Computed values

- OH- and H-passivated Si(100)-2×1 with one of each per dimer, lined up on opposite sides of the dimer row, reaction O-H* + O-Ti(NMe2)3* → (O)2Ti(NMe2)2* + HNMe2 (later ligand exchange; following O-H* + Ti(NMe2)4 → O-Ti(NMe2)3* + HNMe2; the grafted Ti is bonded to one O of the surface), 1.18 nm² surface cell: r2SCAN+rVV10 (remark: its k-points omit Γ, so the gap may be too wide; may be largely strain) theoretical post-reaction bandgap of the thin slab with surface states included and any volatile product desorbed 1.54 eV
- amorphous Si3N4 with 4.3 NH2 and 4.3 NH per nm², reaction N-H* + InMe3 → N-InMe2* + CH4 (first ligand exchange), 1.16 nm² surface cell: HSE06-D3(BJ)//r2SCAN+rVV10 (remark: one patch of a glass that a learned potential made) theoretical HOMO–LUMO gap of the thin slab before reaction (including surface states) 4.34 eV, ε_HOMO of the starting slab relative to the vacuum level -5.17 eV, pre-reaction slab LUMO (vs. vacuum) -0.83 eV, theoretical energy gap of the thin slab including surface states at the reaction's saddle point 4.07 eV
- α-cristobalite SiO2(101) with a single-silanol density of 4.9 nm⁻², reaction Mg-O-H* + SiMe3(NMe2) → Mg-O-SiMe3* + HNMe2 (next cycle's ligand exchange; following O-H* + MgCp2 → O-Mg(C5H5)* + CpH and then O-Mg(C5H5)* + H2O → O-Mg(OH)* + CpH; the grafted Mg is bonded to two O and one OH of the surface), 1.63 nm² surface cell: HSE06-D3(BJ)//r2SCAN+rVV10 (remark: the reference surface relaxed to a lower form; the starting fragment isn't quite the equation's) theoretical HOMO–LUMO gap of the thin slab before reaction (including surface states) 6.62 eV, ε_HOMO of the starting slab relative to the vacuum level -7.90 eV, pre-reaction slab LUMO (vs. vacuum) -1.29 eV
- H-terminated Ge(111) (one H per surface Ge atom), etch step (*Ge)3GeBr + HBr(g) → (*Ge)2GeBr2 + *GeH (HBr breaking the Ge-Ge back bond), 1.25 nm² supercell: r2SCAN+rVV10 (remark: its k-points omit Γ, so the gap may be too wide) theoretical HOMO–LUMO gap of the thin slab before the step, including surface states 1.49 eV, theoretical E_gap (thin slab, incl. surface states, TS) 1.09 eV, theoretical band gap of the thin slab with adsorbed products, including surface states 1.41 eV